First-principles data

Task: estimate the ωB97M-V//ωB97X-D3(BJ) result for gaseous LiCl (name: lithium chloride).
Answer: Cl 3p component of the MO emptied upon vertical ionization 99 % and RMS radius of the orbital vacated by vertical ionization 1.2 Å